Computed values

r2SCAN+rVV10 predicts that CdTl₂SiTe₄ (I-42m, #121) has a density ρ of 6.99 g cm⁻³, a signed distance to the hull of all other phases (positive above) of -20 meV atom⁻¹ and a cohesive energy E_c of 2.96 eV atom⁻¹. When it is measured, the density is 7.075 g/cm³ (tetragonal, X-ray density).
r2SCAN+rVV10 predicts that Ti₂Se₃S₃ (Pm, #6) has a ΔE_f of -1.05 eV atom⁻¹.
DFT (r2SCAN) predicts that Ga₄Mn (Im-3m, #229) has a hyperbolic window width ΔE of 0.00 eV, a chroma in the L*a*b* color space of 7, a L* of 78, an a* of -5, a yellowness (b*) of -5 and a minimum principal-axis plasma energy ħω_p,min of 4.11 eV.
r2SCAN+rVV10 gives ZrPbO₄ (P2/c, #13) a density ρ of 7.72 g cm⁻³, a signed distance to the hull of all other phases (positive above) of 39 meV atom⁻¹ and a cohesive energy E_c of 5.79 eV atom⁻¹.
r2SCAN+rVV10 gives a (130)-oriented surface of MgCaSrP₂ (Cmc2₁, #36) a γ_surf of 0.93 J m-2.
r2SCAN+rVV10 with independent particles and G0W0's gap gives MgK₂GeTe₄ (I-42m, #121) a difference in optical absorption threshold between polarizations of 0.07 eV, a high-frequency dielectric constant ε_∞ in the independent-particle approximation of 5.99, a theoretical maximum solar cell efficiency for a film 30 nm thick of 2.5 % and a linear absorption coefficient at a wavelength of 589 nm of 0.01 per μm.
DFT (r2SCAN) gives a (10-1)-oriented surface of Cu₂La₃ (C2/m, #12) a γ_surf of 0.77 J m-2.
DFT (r2SCAN) gives a (112)-oriented surface of AgPt₂Ca₂ (Immm, #71) an E_vac − E_F of 3.35 eV.